Calculated properties

We ran PET-OMat-S (machine-learned potential) on PdNiGe₂ (P2₁/m) and found that its volume per atom is 15.2 Å^3/atom.

When a (100)-cut slab of CoAl₆ (about 9 Å thick ({310} on the underlying cubic axes)) is calculated with PBE, the electron work function is 4.12 eV.

When a neutral missing P atom (next to 2 Mo and 4 Ta) in TaWMoP₃ (Amm2) (30-atom cell) is calculated with vdW-DF-cx, the density of electronic states g(E) within roughly 0.4 eV on either side of the Fermi level is 0.453 states/eV per atom.

When ordered Ge₀.₅Si₀.₅O₂ (C222₁) is calculated with PBE, the isotropic shear modulus μ (Hill approximation) is 31.05 GPa and the VRH-averaged elastic modulus E is 61.02 GPa.